Simulation summary

Crystal, Method, Remark, E_diss at 0 K [eV]
gas-phase dissociation ZrCl(OMe)2⁻ → Zr(OMe)2 + Cl⁻, ωB97M-V//ωB97X-D3(BJ), not checked against measurements; a ground state's spin is unsure; spin-contaminated, 2.42
gas-phase dissociation MoO2Cl(OEt)⁻ → MoO2(OEt) + Cl⁻, ωB97M-V//ωB97X-D3(BJ), not checked against measurements, 2.69